1. trigonal In₂GaAlN₄ in #156, (112̄0) slab, 8.4 Å slab: LDA (remark: doubtful: it includes the strain energy of another functional's geometry) E_surf 1.59 J/m2